With MGGAC, we obtain for Y2Se3 (C2/m) a directional harmonic mean hole mass ⟨1/m_h*⟩⁻¹ of 0.633 m_e.
Calculations on Zn3La (Pmmn) with r2SCAN+SOC yield a theoretical band-gap energy of 0.00 eV.